crystal  space group  system  theory  remark  result
amorphous In-Ga-O with In:Ga = 2:1  -  O atom (neighbours In at 2.12 Å (which has 5 O), In at 2.19 Å (5 O), In at 2.27 Å (5 O), In at 2.45 Å (6 O); 3.26 Å from the defect) at an O vacancy (charge +1; the missing O was bonded to 4 In; nearest metals In at 2.1 Å, In at 2.2 Å, In at 2.3 Å, In at 2.7 Å and Ga at 3.6 Å)  HSE06 on r2SCAN geometries  a learned potential made the glass; this form is never the stable one in HSE06  spin-up minus spin-down s-electron count in the atomic PAW sphere 0.007 electrons; spin-up minus spin-down p occupancy of the atom's PAW sphere 0.072 electrons
a-InGaZnO (In:Ga:Zn = 4:1:1)  -  O atom (bonded to 4 In at 2.16 to 2.26 Å), pristine, quenched model 2  HSE06 on r2SCAN geometries  such values missed their lab check; a learned potential made the glass  ¹⁷O quadrupolar coupling constant C_Q 1.97 MHz
L12 Ag3Mg  -  -  LAK  not checked against measurements  areal ballistic conductance for transport normal to the (001) plane 0.830 ×10¹⁵ S/m²; areal ballistic conductance for transport normal to the (110) plane 0.896 ×10¹⁵ S/m²; areal ballistic conductance for transport normal to the (111) plane 0.875 ×10¹⁵ S/m²; direction-averaged specific Sharvin conductance 0.870 ×10¹⁵ S/m²
amorphous In-Zn-O with In:Zn = 5:1  -  O atom (bonded to 3 In and 1 Zn; 3.53 Å from the defect) at an O vacancy holding two H (charge 0; as two H on metals; the missing O was bonded to 4 In and 1 Zn; nearest metals Zn at 1.7 Å, In at 2.4 Å, In at 2.6 Å, In at 2.7 Å and In at 2.7 Å)  r2SCAN meta-GGA  not checked against measurements; a learned potential made the glass; with the core hole its sign may differ  initial-state contribution to the O 1s binding energy shift from the average over O atoms in the defect-free film 0.44 eV; defect-induced initial-state shift in the O 1s binding energy of the same atom 0.11 eV
gallium(III) arsenide  F-43m, No. 216  [110] compression with full transverse and shear relaxation  r2SCAN meta-GGA  -  separation of the gallium–arsenic neighbours most extended by the load at 10% applied compressive strain 2.441 angstrom; separation of the gallium–arsenic neighbours most extended by the load at 12% applied compressive strain 2.437 angstrom; separation of the gallium–arsenic neighbours most extended by the load at 14% applied compressive strain 2.434 angstrom
(101)-oriented titanium monosilicide surface  Pnma, No. 62  outer planes as cut: Ti/TiSi/Si/Si at depths of 0.0/1.0/1.4/2.2 Å, axes: 6.5 × 3.6 × 5.0 Å  optB88-vdW//rev-vdW-DF2  not checked against measurements  WF 3.38 eV
*CH2NH → *CH2N + *H on the Hf/N-terminated HfN(100) facet  -  -  rev-vdW-DF2  not checked against measurements; the program warned about an electronic state  reaction energy at infinite separation of the adsorbed species 0.35 eV
gas-phase dissociative electron attachment e⁻ + ReO3Me → ReO3 + CH3⁻  -  -  CCSD(T)//ωB97X-D3(BJ)  not checked against measurements  Eth (thermochemical, 0 K) 3.37 eV